DFT results

[rev-vdW-DF2] NH₂NH adsorbed on ethylbenzene-precovered Mo(110) (1.1 PhEt/nm²), 1.75 nm² cell, PhEt: ethylbenzene: closest N(ads)–Mo(surf) contact = 2.16 Å, intramolecular N–H bond length of the adsorbed species = 1.03 Å, N–N bond distance in the adsorbate = 1.46 Å